Within PBE, LiSbTe<sub>2</sub> (#166) (-3% biaxial strain in the (0001) plane) is found to have a (0001) out-of-plane strain of 2.405 %.